First-principles data

[rev-vdW-DF2] CrSbI (P-6m2), with the lattice vectors of WSbI: mean distance to the closest neighbouring atom = 2.724 Å, ⟨d⟩ from the Cr site to its 6 NNs = 2.724 Å
[PBE+D3(BJ)] Hf2S2SeTe (P3m1), on the lattice of Mo2S2SeTe: mean distance to the closest neighbouring atom = 2.589 Å, ⟨d⟩ from the Hf site to its 6 NNs = 2.620 Å
[DFT (PBEsol)] ordered Hg0.5Zn0.5Se (P3m1), with the lattice vectors of HgZnS2: mean distance to the closest neighbouring atom = 2.384 Å, ⟨d⟩ from the Se site to its 4 NNs = 2.442 Å
[DFT (PBEsol)] YRe2SiC (Cmcm), +4.5% shear strain between [001] and [010]: mean distance to the closest neighbouring atom = 2.188 Å, minimum distance from Re to its nearest neighbors = 1.905 Å, distance from Re to its farthest first-shell neighbor = 1.979 Å